r2SCAN meta-GGA predicts that the W-Mo-Ru-Rh compound WMoRuRh [Pmmm, orthorhombic] has a C44 of 233 GPa, a C55 of 190 GPa and a C66 of 182 GPa.
r2SCAN + SOC gives potassium niobium vanadium oxide (KNbV₂O₈) [Pnma, orthorhombic] an energy separation of the spin-split valence bands of 0.00 meV, a valence-band spin-splitting coefficient α of 0.00 eV Å, a CB spin splitting of 0.00 meV and a spin-splitting coefficient α for conduction electrons of 0.00 eV Å.
r2SCAN+rVV10 predicts that HgN₂Br₂ [C2/m, monoclinic] has a conduction-band density-of-states effective mass of 1.6 mₑ, an effective density of states in the conduction band at 300 K of 5.2e+19 cm⁻³, an energy separation between the two lowest conduction bands of 1.83 eV, an effective mass of holes of 1.6 mₑ, a hole density-of-states effective mass of 5.1 mₑ and a hole effective density of states (Nv) at 300 K of 2.9e+20 cm⁻³.
r2SCAN+rVV10 gives RbBiGe₂Cl₈ [P1̄, triclinic] a first-neighbor distance r(Ge–Cl) of 2.28 Å, a first-neighbor distance r(Bi–Cl) of 2.68 Å and a first-neighbor distance r(Rb–Cl) of 3.17 Å.
r2SCAN meta-GGA gives the La-Mg-Pd compound LaMg₉Pd₃ [C2/m, monoclinic] an interband ε2 at 3 eV of 7.5 and an interband ε2 at 5 eV of 3.5.
r2SCAN meta-GGA gives NaIr4P12 [Im-3] a first-neighbor distance r(P–P) of 2.26 Å, a first-neighbor distance r(Ir–P) of 2.37 Å and a first-neighbor distance r(Na–P) of 3.08 Å.
r2SCAN+rVV10 predicts that rubidium magnesium cadmium chloride (Rb₄MgCd₃Cl₁₂) [Im3̄m, cubic] has a distance to the convex hull of 21 meV/atom, an E_coh per atom of 3.17 eV/atom and a density ρ of 3.48 g/cm3.
r2SCAN+U predicts that YMnTeO₆ [C2/c, monoclinic] has a largest local spin moment inside an integration sphere of 3.36 μ_B.
r2SCAN meta-GGA predicts that the Mg-Ir-Cu compound Mg₆Ir₅Cu [Cmmm, orthorhombic] has a number of 5d electrons per iridium atom in filled states of 8.6, a band center ε_5d − EF of occupied Ir states of -1.97 eV, a number of 3d electrons per copper atom in filled states of 9.8 and a band center ε_3d − EF of occupied Cu states of -2.84 eV.
r2SCAN meta-GGA gives the Sr-Ca-Pd compound SrCa₃Pd₄ [P4/mmm, tetragonal] a first-neighbor distance r(Ca–Pd) of 3.02 Å and a first-neighbor distance r(Sr–Pd) of 3.15 Å.
r2SCAN meta-GGA gives Sr2GdCu2NbO8 [I4/mcm] a net magnetic moment μ of 0.0 μB per atom.
r2SCAN meta-GGA gives titanium niobium vanadium boride (Ti₂NbV₂B₆) [Cmmm, orthorhombic] a plasma frequency of 3.18 eV, a Fermi velocity vF (rms) of 3.99 ×10⁵ m/s, a ρ·λ of 20.8 ×10⁻¹⁶ Ω m², an ωp,min of 2.64 eV, a ħω_p (max) of 3.74 eV and a ρλ product along the best axis of 15.9 ×10⁻¹⁶ Ω m².
r2SCAN meta-GGA gives KGdP4O12 [P21] a shear modulus of elasticity of 38.4 GPa, a Young's modulus of elasticity of 92.7 GPa, a Poisson's ratio of 0.21, a density ρ of 3.53 g/cm3, a bulk modulus B of 51.9 GPa and a Ranganathan–Ostoja-Starzewski anisotropy index of 0.35.
r2SCAN meta-GGA predicts that C15 TmIr₂ has a mean Bader effective charge QB of Tm of 1.67 e and a mean Bader effective charge QB of Ir of -0.84 e.
r2SCAN meta-GGA gives the Sr-Pt-Cu compound Sr₂PtCu [Amm2, orthorhombic] a D(EF) of 0.41 per eV per atom.
HSE06 hybrid DFT gives C₂H₅Cd₂N₅O₈S₂ [P1̄, triclinic] a calculated Eg (direct) of 4.33 eV and a calculated Eg^SOC of 4.19 eV.
HSE06 hybrid DFT predicts that C₄H₈MgN₂O₈S [P1̄, triclinic] has a calculated band gap of 4.5 eV.
r2SCAN meta-GGA predicts that the Y-Ag-Ga compound Y₄Ag₃Ga [R3̄m, rhombohedral] has a Vzz(Ga) of -0.57 ×10²¹ V/m², an electric field gradient asymmetry η at the gallium nucleus of 0.00, a magnitude of the Ga quadrupole coupling constant of 2.38 MHz and a highest ν_NQR(Ga) of 1.19 MHz.
r2SCAN meta-GGA gives the Sc-Ru-Bi compound Sc₄RuBi [C2/c, monoclinic] a net spin moment with SOC of 0.86 μB per formula unit.
r2SCAN meta-GGA gives YMnAl5 [P4/mmm] an interband ε2 at 3 eV of 15 and an interband ε2 at 5 eV of 9.5.
r2SCAN+rVV10 predicts that rubidium barium cadmium bromide (Rb₂BaCdBr₆) [P2₁/c, monoclinic] has a distance to the convex hull of 57 meV/atom, an E_coh per atom of 3.25 eV/atom and a density ρ of 4.12 g/cm3.
r2SCAN+rVV10 gives Sr3Rh2Sb4 [C2/m] a Vzz(Rh) of 2.35 ×10²¹ V/m² and an electric field gradient asymmetry η at the rhodium nucleus of 0.17.
r2SCAN+rVV10 shifted to the HSE06 gap gives NaGaTe2 [I4/mcm] a calculated absorption onset relative to the band gap of 1.32 eV, a photon energy at which the direct absorption coefficient reaches 10 μm⁻¹ of 2.46 eV, a direct optical absorption coefficient α at λ = 589 nm of 0.26 per μm and a limiting efficiency of a 0.5-micrometre-thick solar cell based on the direct absorption spectrum of 6.3 %.
r2SCAN meta-GGA predicts that hafnium tantalum niobium germanide (Hf₂TaNbGe₂) [Immm, orthorhombic] has a mean Bader effective charge QB of Hf of 1.39 e, a mean Bader effective charge QB of Ta of 0.34 e, a mean Bader effective charge QB of Nb of 0.38 e and a mean Bader effective charge QB of Ge of -1.76 e.